Calculated properties

With DFT-r2SCAN, we obtain for Sn$_{2}$Ba$_{5}$O$_{9}$ in C2/m a magnetic moment of 0.00 μB/atom.
With DFT-r2SCAN, we obtain for Ba$_{4}$Sb$_{2}$O in I4mm a magnetic moment of 0.00 μB/atom.
With r²SCAN+U, we obtain for Ba3HgMn2(SO4)6 in P312 (remark: the magnetic order is undecided) a magnetic moment of 0.28 μB/atom.
With DFT-r2SCAN, we obtain for PtMo$_{5}$Ta$_{6}$ in Immm a magnetic moment of 0.00 μB/atom.
Calculations on WCrO$_{6}$ in P2$_{1}$/c with DFT-HSE06 yield a magnetic moment of 0.00 μB/atom.
Calculations on Mo$_{4}$Cu$_{2}$O$_{13}$ in P$\bar{1}$ with DFT-r2SCAN yield a magnetic moment of 0.00 μB/atom.
With r²SCAN+rVV10, we obtain for RbKTi₄W₁₀Bi₂ in P4/nmm (remark: the magnetic order is undecided) a magnetic moment of 0.11 μB/atom.
Calculations on Zr$_{3}$TeO$_{8}$ in Pc with DFT-r2SCAN yield a magnetic moment of 0.00 μB/atom.
Calculations on GaCd$_{8}$Cu$_{15}$PbSi$_{7}$Te$_{32}$ in P1 with HSEsol yield a magnetic moment of 0.00 μB/atom.
With DFT-PBEsol, we obtain for ThLaB$_{4}$C$_{2}$ in R$\bar{3}$m a magnetic moment of 0.00 μB/atom.
Calculations on Ga$_{4}$Cu$_{2}$O$_{7}$ in C2/m with r²SCAN+U+rVV10 yield a magnetic moment of 0.00 μB/atom.
With DFT-r2SCAN, we obtain for Ga$_{2}$GeO$_{5}$ in Pnnm a magnetic moment of 0.00 μB/atom.
With DFT-r2SCAN, we obtain for Pt$_{3}$Ni in R$\bar{3}$m (remark: the magnetic order is undecided) a magnetic moment of 0.41 μB/atom.
With DFT-r2SCAN, we obtain for PbCd$_{4}$Zr$_{5}$B$_{8}$ in P$\bar{3}$m1 a magnetic moment of 0.00 μB/atom.
With DFT-r2SCAN, we obtain for Cr2W8N11 in Cmmm a magnetic moment of 0.00 μB/atom.
With DFT-r2SCAN, we obtain for Pd$_{3}$SrO$_{4}$ in Pm$\bar{3}$n a magnetic moment of 0.00 μB/atom.
Calculations on Ag4CdAl3 in P3m1 with DFT-PBEsol yield a magnetic moment of 0.00 μB/atom.
With r²SCAN+U, we obtain for NiKPO$_{4}$ in Pna2$_{1}$ a magnetic moment of 0.00 μB/atom.
Calculations on Hf$_{4}$CuS$_{8}$ in Pmma with DFT-r2SCAN yield a magnetic moment of 0.00 μB/atom.
With DFT-r2SCAN, we obtain for In$_{3}$LuO$_{6}$ in R$\bar{3}$ a magnetic moment of 0.00 μB/atom.
With DFT-r2SCAN, we obtain for Pd7InBi13 in R3 a magnetic moment of 0.00 μB/atom.
Calculations on CaMgPt6 in Fm-3m with DFT-r2SCAN yield a magnetic moment of 0.00 μB/atom.
With r²SCAN+rVV10, we obtain for Ba2MgTeS2 in Pnma a magnetic moment of 0.00 μB/atom.
With DFT-r2SCAN, we obtain for Al$_{4}$Co$_{5}$Si in P4/mmm (remark: the magnetic order is undecided) a magnetic moment of 0.17 μB/atom.
Calculations on Ga$_{4}$TaZr in I$\bar{4}$m2 with DFT-r2SCAN yield a magnetic moment of 0.00 μB/atom.
With DFT-r2SCAN, we obtain for Sn$_{3}$CoFe$_{2}$ in Cmmm a magnetic moment of 1.11 μB/atom.
With DFT-r2SCAN, we obtain for As$_{2}$O$_{3}$ in Pnn2 a magnetic moment of 0.00 μB/atom.
Calculations on Nb$_{14}$CsP$_{7}$S$_{14}$ in P$\bar{6}$ with r²SCAN+rVV10 yield a magnetic moment of 0.00 μB/atom.
With DFT-r2SCAN, we obtain for VBO$_{4}$ in I$\bar{4}$ a magnetic moment of 0.00 μB/atom.
Calculations on Sn$_{2}$IrY in Cmcm with rev-vdW-DF2 yield a magnetic moment of 0.00 μB/atom.
Calculations on Y$_{5}$Cu$_{2}$O$_{6}$H$_{2}$Se$_{2}$S$_{2}$ in R$\bar{3}$m with r²SCAN+D4 yield a magnetic moment of 0.00 μB/atom.
Calculations on W$_{24}$N$_{47}$H in C2 with r²SCANh yield a magnetic moment of 0.00 μB/atom.